Formula; System; Method; Remark; Energy of the molecule beside the bond before it reacts (relative to the free gas and the empty glass) [eV]
amorphous-phase Hf₂Si₂O₅N₂; reaction Hf-N + HCl → Hf-Cl + H-N of one molecule with one Hf-N bond, at one 2.12 Å bond picked for a low transition state, with the attacked Hf bonded to 3 O and 2 N, and the leaving N to 1 Si and 2 Hf at angles of 99° and 135° to the bond; r2SCAN on r2SCAN+rVV10 geometries; "not checked against measurements; a learned potential made the glass; the search is unsure in glasses with a metal"; 0.62
amorphous-phase LaAlO₃; reaction Al-O + NH3 → Al-NH2 + H-O of one molecule with one Al-O bond, at one 1.78 Å bond picked for a low transition state and for a low product, with the attacked Al bonded to 4 O, and the leaving O to 3 Al and 1 La at angles of 91°, 92° and 175° to the bond; PBE0-D3(BJ) on r2SCAN+rVV10 geometries; "not checked against measurements; a learned potential made the glass; the search is unsure in glasses with a metal"; -1.00
amorphous fluorinated silicon oxide (SiOF) with 7 at.% fluorine (simulation cell Si₃₆F₈O₆₈); reaction Si-F + H2S → Si-SH + HF of one molecule with one Si-F bond, at one 1.58 Å bond picked for a low transition state and for a low product, with the attacked Si bonded to 1 F and 3 O, and the leaving F to 1 Si; r2SCAN on r2SCAN+rVV10 geometries; "not checked against measurements; the glass is a bond-switching model"; -0.16
amorphous-phase GeSe₂; reaction Se-Se + HCl → Se-Cl + H-Se of one molecule with one Se-Se bond, at one 2.35 Å bond picked as typical, with the attacked Se bonded to 1 Se and 1 Ge, and the leaving Se to 1 Se and 1 Ge at an angle of 96° to the bond; PBE0-D3(BJ) on r2SCAN+rVV10 geometries; "not checked against measurements; a learned potential made the glass"; -0.29
amorphous-phase SrTiO₃; reaction Ti-O + NH3 → Ti-NH2 + H-O of one molecule with one Ti-O bond, at one 1.78 Å bond picked as typical, with the attacked Ti bonded to 4 O, and the leaving O to 1 Ti and 3 Sr at angles of 99°, 108° and 133° to the bond; r2SCAN on r2SCAN+rVV10 geometries; "not checked against measurements; a learned potential made the glass; other bonds change too; the search is unsure in glasses with a metal"; 0.54
amorphous Si₄₂C₁₀O₆₄ cell representing H-free SiOC with 9 at.% C; reaction Si-O + H2S → Si-SH + H-O of one molecule with one Si-O bond, at one 1.67 Å bond picked as typical, with the attacked Si bonded to 3 O and 1 C, and the leaving O to 2 Si at an angle of 131° to the bond; r2SCAN+rVV10; "not checked against measurements; the glass is a bond-switching model"; -0.47
amorphous-phase InGaZnO₄; reaction Zn-O + NH3 → Zn-NH2 + H-O of one molecule with one Zn-O bond, at one 1.97 Å bond picked for a low transition state, with the attacked Zn bonded to 5 O, and the leaving O to 2 Zn, 1 Ga and 1 In at angles of 91°, 104° and 148° to the bond; PBE0-D3(BJ) on r2SCAN+rVV10 geometries; "not checked against measurements; a learned potential made the glass; other bonds change too; the search is unsure in glasses with a metal; includes a lasting rearrangement of the glass"; -0.64
amorphous SiOₓ with x = 1.75 (modelled as Si40O70); reaction Si-O + H2 → Si-H + H-O of one molecule with one Si-O bond, at one 1.65 Å bond picked for a low transition state, with the attacked Si bonded to 3 O and 1 Si, and the leaving O to 2 Si at an angle of 135° to the bond; r2SCAN on r2SCAN+rVV10 geometries; "not checked against measurements; the glass is a bond-switching model"; -0.03
amorphous-phase Al₃O₃N; reaction Al-O + HBr → Al-Br + H-O of one molecule with one Al-O bond, at one 1.76 Å bond picked as typical, with the attacked Al bonded to 2 O and 2 N, and the leaving O to 3 Al at angles of 93° and 137° to the bond; r2SCAN+rVV10; "not checked against measurements; a learned potential made the glass; other bonds change too; the search is unsure in glasses with a metal"; 4.51